[r²SCAN] CaCo2Ga9 in P6/mmm: shortest Co–Ga bond length = 2.25 angstrom, shortest Ca–Ga bond length = 3.38 angstrom
[r²SCAN] strontium pyroborate (Sr2B2O5) in P21/c: shear modulus = 31.8 GPa, Young's modulus E = 84.0 GPa, Poisson's ratio σ = 0.32, density = 3.74 g/cc, B = 72.5 GPa, universal anisotropic index = 1.2
[r2SCAN+rVV10] C7H10O6 in P21: second-order elastic constant C44 = 13.2 GPa, second-order elastic constant C55 = 9.9 GPa, second-order elastic constant C66 = 10.0 GPa, second-order elastic constant C15 = 0.8 GPa, second-order elastic constant C25 = 2.8 GPa, second-order elastic constant C35 = 8.5 GPa
[r2SCAN+U] CrF8In2Pb in P-1: unsigned on-site spin magnetic moment (Cr, w/ SOC) = 3.03 μ_B, net spin magnetic moment including spin–orbit interaction = 4.00 μB per formula unit